First-principles data

crystal & symmetry & functional & calculated band gap [eV] \\
\hline
lithium borofluoride & R3 & DFT-r2SCAN & 9.03 \\